| Compound | System | Method | Remark | Relative energy with respect to the wurtzite phase [meV per formula unit] |
|---|---|---|---|---|
| rock salt Ga0.75Sc0.25N with Gd on 8.33% of the cation sites | stress-free, one quasi-random Ga32Sc12Gd4N48 cell | DFT (PBEsol) | the same calculation in r2SCAN+rVV10 missed its lab check | 383.8 |
| B1-phase Al0.75Sc0.25N with Ge occupying 12.5% of the cation sites and 4.17% of the cation sites vacant for charge compensation | stress-free, one quasi-random Al28Sc12Ge6N48 cell | DFT (LDA) | the same calculation in r2SCAN+rVV10 missed its lab check | 84.3 |
| (Li, Zr) co-doped layered hexagonal GaN with 2.08% Li and 4.17% Zr on the cation sites, layers held flat | stress-free, one quasi-random Ga45Zr2LiN48 cell | DFT (LDA) | not checked against measurements | 404.9 |
| GaN:Y (33.3 cat%), layered hexagonal structure with the layers fixed flat | stress-free, one quasi-random Ga32Y16N48 cell | DFT (PBEsol) | not checked against measurements | 225.7 |
| AlN:Sc (33.3 cat%), layered hexagonal structure with the layers fixed flat | stress-free, one quasi-random Al32Sc16N48 cell | DFT (LDA) | not checked against measurements | 31.0 |
| sphalerite-type GaN with Hf occupying 18.8% of the cation sublattice and compensating vacancies occupying 6.25% of it | stress-free, one quasi-random Ga36Hf9N48 cell | DFT (PBEsol) | not checked against measurements | 44.6 |
| NaCl-type Al0.75Sc0.25N with Ga substituting 50% of the cations | stress-free, one quasi-random Ga24Sc12Al12N48 cell | DFT (PBEsol) | the same calculation in r2SCAN+rVV10 missed its lab check | 336.4 |
| (Ca, Ge) co-doped layered hexagonal AlN with 8.33% Ca and 8.33% Ge on the cation sites, layers held flat | stress-free, one quasi-random Al40Ca4Ge4N48 cell | r2SCAN+rVV10 | not checked against measurements | 251.6 |
| NaCl-type AlN with Sc substituting 41.7% of the cations | stress-free, one quasi-random Al28Sc20N48 cell | DFT (LDA) | the same calculation in r2SCAN+rVV10 missed its lab check | -16.8 |
| layered hexagonal (held flat) GaN with Hf on 6.25% of the cation sites and compensating vacancies on 2.08% of the cation sites | stress-free, one quasi-random Ga44Hf3N48 cell | DFT (LDA) | not checked against measurements | 375.8 |
| zinc blende AlN with Zn on 4.17% of the cation sites and V on 2.08% of the cation sites | stress-free, one quasi-random Al45Zn2VN48 cell | HSE06 on r2SCAN+rVV10 geometries | not checked against measurements | 58.7 |
| rock-salt AlN co-doped with 4.17 at.% Mg and 4.17 at.% Hf (cation basis) | stress-free, one quasi-random Al44Mg2Hf2N48 cell | r2SCAN+rVV10 | this method missed its lab check | 266.4 |
| zinc-blende-type Al0.75Sc0.25N alloyed with Gd at a cation fraction of 4.17% | stress-free, one quasi-random Al34Sc12Gd2N48 cell | HSE06 on r2SCAN+rVV10 geometries | not checked against measurements | 117.2 |
| planar-constrained hexagonal h-GaN doped with Hf on 12.5% of cation sites and charge-balanced by 4.17% cation vacancies | stress-free, one quasi-random Ga40Hf6N48 cell | HSE06 on r2SCAN+rVV10 geometries | not checked against measurements | 306.7 |
| zinc-blende-type Al0.83Sc0.17N alloyed with Ga at a cation fraction of 8.33% | stress-free, one quasi-random Al36Sc8Ga4N48 cell | DFT (r2SCAN) | not checked against measurements | 69.0 |
| zinc blende GaN with Ca on 25% of the cation sites and Ti on 25% of the cation sites | stress-free, one quasi-random Ga24Ca12Ti12N48 cell | DFT (PBEsol) | not checked against measurements | 105.6 |
| rock salt AlN with Ga on 50% of the cation sites | stress-free, one quasi-random Al24Ga24N48 cell | DFT (r2SCAN) | the same calculation in r2SCAN+rVV10 missed its lab check | 691.3 |
| GaN:In (25 cat%), layered hexagonal structure with the layers fixed flat | stress-free, one quasi-random Ga36In12N48 cell | HSE06 on r2SCAN+rVV10 geometries | not checked against measurements | 445.7 |
| zinc blende Zn0.67Mg0.33O with uncompensated vacancies on 6.25% of the O sites | stress-free, one quasi-random Zn32Mg16O45 cell | r2SCAN+rVV10 | not checked against measurements | 28.7 |
| layered hexagonal (held flat) AlN with Zn on 6.25% of the cation sites and compensating vacancies on 2.08% of the N sites | stress-free, one quasi-random Al45Zn3N47 cell | DFT (PBEsol) | not checked against measurements | 158.5 |
| (Zn, Zr) co-doped layered hexagonal GaN with 25% Zn and 25% Zr on the cation sites, layers held flat | stress-free, one quasi-random Ga24Zn12Zr12N48 cell | DFT (LDA) | not checked against measurements | 180.7 |
| rock salt AlN with Ca on 12.5% of the cation sites and Ge on 12.5% of the cation sites | stress-free, one quasi-random Al36Ca6Ge6N48 cell | r2SCAN+rVV10 | this method missed its lab check | 403.0 |
| rock-salt AlN co-doped with 16.7 at.% Ca and 16.7 at.% Zr (cation basis) | stress-free, one quasi-random Al32Ca8Zr8N48 cell | DFT (PBEsol) | the same calculation in r2SCAN+rVV10 missed its lab check | 148.3 |
| layered hexagonal (held flat) GaN with Mg on 16.7% of the cation sites and Hf on 16.7% of the cation sites | stress-free, one quasi-random Ga32Mg8Hf8N48 cell | DFT (r2SCAN) | not checked against measurements | 240.9 |